| formula | symmetry | theory | remark | mixing enthalpy with respect to Fm-3m LaAlF6 and Fm-3m GdAlF6 [meV per atom] |
|---|---|---|---|---|
| La2GdAl3F18 | Immm, #71 | HISS | doubtful: it includes the strain energy of another functional's geometry | 2.698 |